Simulation summary

crystal, symmetry, system, theory, remark, result
Al2AsGaN2, P3m1, "cadmium dopant on an aluminum site (site 3 of 4), 1/16 substitution", MACE-MPA-0 (machine-learned potential), -, substitution energy 3.4 eV
Cd5OS4, I-4m2, -, HISS, -, theoretical smallest direct gap 2.207 eV
Cs2WOBr2Cl3, Fmm2, -, r2SCAN meta-GGA, -, volume 31 Å³ per atom
intermetallic Ti3Co, Cmcm, "neutral titanium vacancy (14-fold site), supercell of 24 atoms", GAM, -, density of states within about 0.4 eV of the Fermi level 1.421 states/eV per atom
intermetallic PtAgCuAl9, P4mm, "neutral carbon at an interstitial site, supercell of 48 atoms", HSE03, -, density of states within about 0.4 eV of the Fermi level 0.274 states/eV per atom
Pd4SeS7, P3m1, -, PET-OMat-S (machine-learned potential), doubtful: it includes the strain energy of another functional's geometry, energy of mixing from PdSe2 and PdS2 in the P-3m1 structure 3.218 meV/atom
C2N3Nb4W, P-6m2, "neutral tungsten vacancy, 40-atom supercell, elemental reference states", r2SCAN meta-GGA, -, defect formation energy 3.4 eV
CaTa2O6 (calcium tantalum oxide), C2/m, -, DFT (PBEsol), -, elastic Debye temperature 392.5 K
PdAgF4 (palladium silver fluoride), P21/c, "neutral palladium antisite on the silver site, supercell of 24 atoms", r2SCAN meta-GGA, -, mean outward shift of the defect site's first shell of neighbours -0.108 Å; largest shift of a host atom 0.493 Å
intermetallic V2Co2Zn(101) surface, P4/mbm, film thickness 9.9 Å, DFT (PBEsol), -, density of states within about 0.2 eV of the Fermi level 1.071 states/eV per atom
Hf2PdP2 (hafnium palladium phosphide), P63/mmc, -, r2SCAN meta-GGA, -, density of states within about 0.2 eV of the Fermi level 0.174 states/eV per atom
NbS3SeW, P21/m, "two-dimensional crystal, 2-layer slab", HSE06+D3(BJ), -, density of states within about 0.2 eV of the Fermi level 0.298 states/eV per atom
Ti2CrMnO8, Cm, -, r2SCAN meta-GGA, -, volume 11 Å³ per atom
A15-type GeV3, -, "manganese dopant on a germanium site, 1/8 substitution", DFT (PBEsol), -, density of states within about 0.4 eV of the Fermi level 1.161 states/eV per atom
V(001) surface, Pm-3n, film thickness 4.1 Å, PBEsol+DMFT, -, largest lasting moment of a d shell in the paramagnet 0.922 μB; largest instantaneous moment of a d shell 2.198 μB; mass enhancement of the quasiparticles 1.594
Co4Pt3, I4/mmm, -, EAM (force field), -, elastic constant C44 98.47 GPa; Poisson's ratio (Hill average) 0.365; longitudinal speed of sound in a polycrystal 4.331 km/s; transverse speed of sound in a polycrystal 1.998 km/s; elastic Debye temperature 287.9 K